Calculated properties

compound	symmetry	system	theory	result
In3P2Sb	Imm2, orthorhombic	(010) slab, 19.3 Å film	rSCAN	computed smallest direct gap 0.605 eV
alpha-GaHO2	Pnma, orthorhombic	(010) slab, 7.4 Å film	HSE06@PBE	electron affinity 3.73 eV